At the r2SCAN+rVV10 level, BaCaAs (space group I4/mmm) shows a volume of 32 Å³ per atom.

According to DFT (r2SCAN), Tc2BeB2 (space group P4/mbm) has a magnetic moment of 0.0 μB per atom.

According to rev-vdW-DF2, TlSnClF₂ (space group Amm2, No. 38) has a formation energy of -1.8 eV per atom.

At the DFT (r2SCAN) level, PtB (space group P-3m1) shows a magnetic moment of 0.0 μB per atom.

At the DFT (PBEsol) level, Na2MgIn3 (space group P4/mmm) shows a phonon-limited resistivity at 300 K along the best direction of 8.28 μΩ cm, a ratio of the highest to the lowest resistivity by direction of 2.68, a phonon-limited resistivity at 77 K by Ziman's formula of 2.30 μΩ cm, a rise of the phonon-limited resistivity with temperature at 300 K of 0.34 % per K, a Drude lifetime of the electrons at 300 K of 8.2 fs and a plasma energy in PBEsol of 7.53 eV.

At the r2SCAN+rVV10 level, KSrAs (space group P4/nmm, No. 129) shows a volume of 31 Å³ per atom.

According to DFT (r2SCAN), ThZrP₂ (space group R3̄m, No. 166) has a magnetic moment of 0.0 μB per atom.

According to r2SCAN+rVV10, CaB₂S₄ (space group I4̄, No. 82) has a magnetic moment of 0.0 μB per atom.

At the DFT (r2SCAN) level, Ba₂RhSbO₆ (space group Fm3̄m, No. 225) shows a magnetic moment of 0.0 μB per atom.

According to linear response in r2SCAN, LiPdCuGe (space group F-43m) has an electron-phonon coupling λ of 0.78.

According to r2SCAN+D4, Ga₃GeS₃ (space group R3̄m, No. 166) has a volume of 22 Å³ per atom.

According to DFT (r2SCAN), NaMg₄(AsO₄)₃ (space group I4̄2d, No. 122) has a hydrostatic piezoelectric coefficient of 0.0 pC/N, a largest piezoelectric shear coefficient of 2.3 pC/N and a largest coupling of a shear thickness vibration of 0.6 %.

At the DFT (r2SCAN) level, RbTaMoO₆ (space group C2, No. 5) shows a density of 5.42 g/cm³, an energy above competing phases of -5 meV/atom and a cohesive energy of 6.07 eV/atom.

According to optB86b-vdW, MgPdI₆ (space group P312, No. 149) has a formation energy of -0.5 eV per atom.

According to DFT (r2SCAN), Mg₂PbP₂ (space group P6₃/mmc, No. 194) has a magnetic moment of 0.0 μB per atom.

At the r2SCAN+rVV10 level, K₃AgO (space group Pm3̄m, No. 221) shows a volume of 29 Å³ per atom.